monoclinic zirconium oxide (P2_1/c), Zr-site Au, substituted fraction x = 1/8
functional: HSE06
substitution energy: 13.32 eV

hexagonal CaHg2(11-20) surface (P6/mmm), t_film = 4.9 Å
functional: PBEsol
remark: doubtful
density of states within about 0.2 eV of the Fermi level: 0.791 states/eV per atom

cubic Al3GaMn4Nb4Ni4 (P-43m)
functional: HSE06
calculated band gap: 0.00 eV

Ti3NbZn8 (P3m1), Ni substituting for Zn (site 1 of 4), 1 in 24
functional: PBEsol
density of states within about 0.4 eV of the Fermi level: 0.837 states/eV per atom
spin polarisation near the Fermi level: -5.81 %
net spin moment of the cell: 9.219 μB
largest spin moment on one atom: 0.947 μB

cubic F6LiTc (Fm-3m), neutral antisite Tc on the Li sublattice, 32-atom host supercell, chemical potentials taken from the elemental phases
functional: PET-MAD-S 1.6 (machine-learned potential)
formation energy: 3.29 eV

trigonal AgAuCoSn2(11-20) surface (P3m1), t_film = 4.3 Å
functional: HSE03
calculated band gap: 0.00 eV

orthorhombic Hg3S2Se2Zn (Pmm2), S-site P (next to 4 Hg), substituted fraction x = 1/8
functional: HSE06
calculated widest gap near the Fermi level: 0.389 eV
calculated gap between filled and empty levels: 0.000 eV

cubic AlCo3 (Fm-3m)
functional: r²SCAN
volume: 11.3 Å³ per atom